Calculated properties

orthorhombic BiAlO₃ (Pmm2) / GGA-PBEsol (remark: doubtful) / average DOS within approximately ±0.2 eV of the Fermi level 0.103 states/eV per atom